Calculated properties

Compound	Space group	Case	Theory	Calculated band gap [eV]
Rb2HgO2	I4/mmm	-3% biaxial strain in the (110) plane, other dimensions held	PBEsol	2.13